Simulation summary

Compound; Space group; System; Theory; Result; experiment
rutile HfO2; P42/mnm; -; DFT-LDA; "lowest zone-center optical phonon frequency (negative if imaginary) 97.69 cm⁻¹; ε_∞ (isotropic average) 4.757; static refractive index n(0) averaged over directions 2.181; birefringence (n_e − n_o) 0.134"; HfO2 (phase not stated): electronic permittivity 4 (refractive index squared), refractive index 1.95 (infrared)
Ga5Al3P4As4; R3m, no. 160; -1% biaxial strain in the (10-10) plane; DFT (PBEsol); "hole effective mass m_h* harmonically averaged over directions 0.215 m₀; E_strain 2.299 meV per atom; average in-plane stress (tensile positive) -1.643 GPa"; -